Calculated properties

| Formula | Symmetry | Case | Method | a-axis lattice constant [Å] | Lattice parameter c [Å] | Average nearest-neighbor distance at the 6-coordinate dopant site [Å] | Relative change in volume per atom [%] |
|---|---|---|---|---|---|---|---|
| W4SSe7 | P3m1 | Ta substituting for W (site 3 of 4), 1 in 12 | PBE+D3(BJ) | 3.280 | 25.24 | 2.512 | 0.255 |